Computed values

Ag2 Bi1 I6 In1 (No. 146) by DFT-PBEsol -> volume 39.1 Å³/atom